Formula  Case  Method  Remark  a-axis soft-mode frequency [cm-1]  Soft-mode frequency ωs in the b direction [cm-1]  Soft-mode frequency along the c axis [cm-1]  Ratio of the soft-mode dielectric strength to the ionic permittivity along a  Soft-mode fraction of the ionic dielectric tensor component ε_ion,bb  Relative contribution of the soft mode to the lattice dielectric constant along c
anatase polymorph of TiO2  C2/c film, (112) orientation, biaxial strain of -1%, a ≤ b along the ideal anatase axes  LDA  the same calculation in r2SCAN+rVV10 missed its lab check; r2SCAN+rVV10 missed a lab check of how strain shifts anatase's soft mode  239  239  352  0.40  0.40  0.99
Er-doped rutile TiO2 with 1 Er replacing Ti and 1 interstitial H per 8 formula units  lowest in energy of the arrangements tried, relaxed to σij = 0, P1 space group, indexed on the ideal rutile cell with a ≤ b  r2SCAN+rVV10  this method missed its lab check; the cell is polar, so this may be a frozen ferroelectric's response; undoped rutile TiO2 comes out much too soft  176  176  104  0.62  0.58  0.24
Ga-doped, O-deficient anatase TiO2 (4 Ga_Ti + 2 V_O in 8 f.u.)  space group P1, fully optimized lattice, most stable atomic arrangement found, axes referred to ideal anatase with a ≤ b  LDA  the same calculation in r2SCAN+rVV10 missed its lab check; the anatase cell is probably only metastable; the anatase cell is partly reconstructed  261  295  235  0.18  0.10  0.14
TiO2 in its rutile form  (001) film, in-plane lattice parameters shifted 50% of the way to those of SnO2, space group I-4, axes a ≤ b as in the ideal rutile cell  r2SCAN+rVV10  this method missed its lab check; its symmetry isn't settled; r2SCAN+rVV10 missed a lab check of how strain shifts anatase's soft mode; undoped rutile TiO2 comes out much too soft  105  105  121  0.35  0.35  0.98